Simulation summary

With r²SCAN, we obtain for WZrSiGe (Pmm2) a density of states N(E) averaged over approximately E_F ± 0.2 eV of 0.390 states/eV per atom.
Calculations on 1T-VS2 (P-3m1) (-1.2% uniaxial strain along [11-20]) with PBEsol+DMFT yield a largest lasting magnetic moment of any d shell in the paramagnetic regime of 0.421 Bohr magnetons, a highest instantaneous on-site magnetic moment of the d electrons of 1.831 Bohr magnetons and an effective mass enhancement of 1.413.
With r2SCAN+rVV10, we obtain for IrMoTa2 (P4/mmm) a cell volume per atom of 16.2 Å3/atom.
Calculations on Pd2Nb (Immm) (6 GPa) with DFT-LDA yield a min. optical phonon freq. at Γ (imag. as negative) of 150.2 cm-1.
With TPSSh, we obtain for BeAg2TiS4 (I-42m) a calculated VBM–CBM gap of 1.68 eV.
Calculations on SnAgAuBaGe (C2) with HISS+SOC yield a cell volume per atom of 24.5 Å3/atom.
Calculations on NiCo2Ru2 (P2/m) (-3% equibiaxial strain in (001), other strain components zero) with rev-vdW-DF2 yield a calculated VBM–CBM gap of 0.00 eV.
Calculations on SnCu2GeP4 (I-4) with GGA-PBEsol yield a min. optical phonon freq. at Γ (imag. as negative) of 90.20 cm-1.
Calculations on RhFeBaP2 (I-4m2) (+1% strain applied along the [001] axis) with r²SCAN yield a density of states N(E) averaged over approximately E_F ± 0.2 eV of 0.366 states/eV per atom.
With HSE, we obtain for RbSnH (Ama2) a cell volume per atom of 31.2 Å3/atom.
With MACE-MPA-0 (machine-learned potential), we obtain for Rh4PtIr3 (R-3m) an elastic stiffness coefficient c44 of 149.6 GPa, a highest phonon frequency at q = 0 for the cell used in the calculation of 220.2 cm-1, a ΔH_mix relative to IrRh (R-3m) and PtRh (R-3m) of 18.77 meV per atom, a Poisson's ratio ν_H in the Hill approximation of 0.289, an isotropic aggregate V_P of 5.711 km/s and a S-wave velocity of the polycrystalline material of 3.109 km/s.
Calculations on Mo2Ti3 (I4/mmm) with vdW-DF3-opt1 yield a heat of formation of -0.07 eV atom⁻¹.